c-boron nitride, (110) surface, 5.1 Å film
functional: PET-OMat-S (machine-learned potential)
E$_{surf}$: 2.7 J/m2

In$_3$GaSb$_4$ in Cm, (010) surface, 4.6 Å film
functional: vdW-DF-cx
calculated direct band gap: 1.420 eV